{"compound": "alpha-hafnium nitride iodide", "method": "HSEsol", "calculated E_g [eV]": 2.54}
{"compound": "Li₄Sr₃Si₂N₆", "space_group": "C2/m", "method": "PBE0", "calculated E_g [eV]": 3.85}
{"compound": "Ba₁₆Ag₁₅Sb₁₅NH", "space_group": "Amm2", "method": "HSEsol", "calculated E_g [eV]": 0.49}
{"compound": "NaLi2Sc4W3Mo2Co2", "space_group": "P4/mmm", "method": "r2SCAN", "calculated E_g [eV]": 0.00}